First-principles data

Au₄CoRu₄ (space group I4/mmm) ((100) biaxial strain, ε = -1.2%) was studied in optB88-vdW, where its theoretical band gap equals 0.00 eV.

Within HSE, ordered Rb₀.₅Na₂.₅As (space group Immm) is found to have a theoretical band gap of 0.35 eV.

Within M06-SX, AlGa₆Li (space group P4/mmm) (at 10 GPa) is found to have a theoretical band gap of 0.00 eV.

Within mBJ, carbon diselenide (space group Pnma) is found to have a theoretical band gap of 2.45 eV.

BiCs₂SbO₄ (space group C2) was studied in evGW0@PBEsol, where its theoretical band gap equals 3.86 eV.

Within HSE, ZnSnCl6 (space group P-3) is found to have a theoretical band gap of 2.45 eV.

Within HSE, AsTaO₄ (space group Cmc2₁) is found to have a theoretical band gap of 4.06 eV.

Within HSE, V₂HfN₃ (space group P2₁/m) (at the lattice parameters of HfTi₂N₃) is found to have a theoretical band gap of 0.00 eV.

Within HSE, Si₂H₁₂B₂N₂ (space group P2₁/c) is found to have a theoretical band gap of 5.28 eV.

SnZnSSe (space group P6₃mc) was studied in HSE, where its theoretical band gap equals 1.26 eV.

Within HSE, Sn₂AgNi₄Sb (space group I4/mmm) is found to have a theoretical band gap of 0.00 eV.

Within HSE, Ni₃CoZr₂Ge₃ (space group Amm2) ((001) biaxial strain, ε = +1%) is found to have a theoretical band gap of 0.00 eV.